Formula & Space group & System & Functional & Remark & Shortest Ca–C separation, defect charge +2 [Å] & Ca dopant offset from the lattice site at q = +2 [Å] \\
\hline
3C-SiC & F$\bar{4}$3m & Ca-on-Si substitution & hybrid DFT (HSE06) & this charge state isn't settled & 2.27 & 0.01 \\